{"formula": "rhombohedral LaAlO3", "sg": "R-3c", "case": "N_O, net spin 0 μB at charge +3 and 1 μB at charge +2, in a metastable form at charge +2", "xc": "HISS", "remark": "it has rearranged away from the named sites; one charge is never the lowest (negative U); this method missed its lab check", "(+3/+2) level relative to the valence band maximum [eV]": 5.08, "(+3/+2) level's depth below the conduction band minimum [eV]": 1.08}
{"formula": "diamond-cubic Ge", "sg": "Fd-3m", "case": "Si_Ge–v_Ge center, net spin 2 μB at charge -2 and 1 μB at charge -3", "xc": "HSE06", "remark": "the spin is unsure; the pair isn't bound at some charges; depends on the cell's size", "(-2/-3) level relative to the valence band maximum [eV]": 0.56, "(-2/-3) level's depth below the conduction band minimum [eV]": 0.23}
{"formula": "HfZrO4", "sg": "Pc", "case": "v_Hf, net spin 1 μB at charge -3 and 0 μB at charge -4", "xc": "DD-r²SCAN", "remark": "one charge is never the lowest (negative U)", "(-3/-4) level relative to the valence band maximum [eV]": 2.16, "(-3/-4) level's depth below the conduction band minimum [eV]": 4.17}
{"formula": "monoclinic HfO2", "sg": "P2_1/c", "case": "Si_Hf–Li_i center, in its lowest form at each charge", "xc": "r²SCAN", "remark": "not checked against measurements", "(+1/-1) level relative to the valence band maximum [eV]": 3.82, "pressure coefficient of ε(+1/-1) − E_V [meV/GPa]": 47, "pressure coefficient of the (+1/-1) transition level relative to the conduction band, as depth below the CBM [meV/GPa]": -42}
{"formula": "α-Al2O3", "sg": "R-3c", "case": "La on Al's site next to interstitial H, in its lowest form at each charge", "xc": "DD-r²SCAN", "remark": "not checked against measurements", "(+1/-1) level relative to the valence band maximum [eV]": 6.81, "pressure coefficient of ε(+1/-1) − E_V [meV/GPa]": 8, "pressure coefficient of the (+1/-1) transition level relative to the conduction band, as depth below the CBM [meV/GPa]": 42}
{"formula": "Ga3AlP4", "sg": "P-43m", "case": "Mo on Al's site, an ordered alloy", "xc": "G0W0@r²SCAN + r²SCAN relaxation energies", "remark": "less sure for a partly filled d or f shell; not converged with the cell's size; not checked against measurements", "(0/-1) level relative to the valence band maximum [eV]": 1.73}
{"formula": "MgAl2O4 spinel", "sg": "Fd-3m", "case": "Ru_i", "xc": "r²SCAN with HSE06 band edges", "remark": "a lower state may be missing; the guest may have taken a host atom's site; less sure for a partly filled d or f shell; an unsure finite-size correction; the host's gap may be too narrow", "(+4/+3) level relative to the valence band maximum [eV]": 1.48, "(+4/+3) level's depth below the conduction band minimum [eV]": 5.70}
{"formula": "Pb2ZrTiO6", "sg": "R3m", "case": "Fe on Pb's site, on the 3a site with 9 O neighbours at a mean 2.77 Å", "xc": "HSE06", "remark": "a lower state may be missing; less sure for a partly filled d or f shell; a charge may not be stable; the host's gap is unsure; this method missed its lab check", "(+3/+2) level relative to the valence band maximum [eV]": 0.15, "(+3/+2) level's depth below the conduction band minimum [eV]": 3.77, "(0/-1) level relative to the valence band maximum [eV]": 3.21, "(0/-1) level's depth below the conduction band minimum [eV]": 0.71}